{"compound": "NiAs-type manganese selenide", "system": "transition: Néel", "method": "r²SCAN linear response", "Curie-Weiss temperature by linear response [K]": -766, "magnon bandwidth by linear response [meV]": 71, "magnon speed by linear response [km/s]": 32.6, "observed": "MnSe (α, Fm-3m): Curie-Weiss temperature -361 K (magnetic susceptibility)"}
{"compound": "Heusler Ru₂MnSi", "space_group": "Fm3̄m", "system": "transition: Néel", "method": "PBE linear response", "Curie-Weiss temperature by linear response [K]": 93, "magnon bandwidth by linear response [meV]": 81, "magnon speed by linear response [km/s]": 27.9, "observed": "Curie-Weiss temperature 21 K"}
{"compound": "MnAs2", "space_group": "Pnnm", "system": "transition: Curie", "method": "PBE linear response", "Curie-Weiss temperature by linear response [K]": 109, "magnon bandwidth by linear response [meV]": 124}